Computed values

Formula & Symmetry & Functional & Result \\
\hline
Cs₂Ag₂VTe₄ & C222, #21 & r2SCAN+rVV10 & quadrupole coupling size (V) 4.77 MHz; highest NQR line (V) 1.02 MHz; field gradient Vzz (Te) 7.51 ×10²¹ V/m²; field gradient's asymmetry (Te) 0.59 \\
K₂CuPdF₆ & I4/mmm, #139 & r2SCAN+U & mean Bader basin volume (K) 18.8 Å³; mean Bader basin volume (Cu) 8.6 Å³; mean Bader basin volume (Pd) 13.9 Å³; mean Bader basin volume (F) 13.9 Å³ \\
KCuMnTe₃ & P2₁/m, #11 & r2SCAN+rVV10 & site moments (Cu) -0.04 μB; site moments (Mn) 3.79 μB \\
TiV2Pd & P42/mmc & DFT-r2SCAN & elastic constant (C11) 288 GPa; elastic constant (C12) 94.3 GPa; elastic constant (C13) 73.1 GPa; elastic constant (C33) 263 GPa; elastic constant (C44) 58.4 GPa; elastic constant (C66) 64.1 GPa \\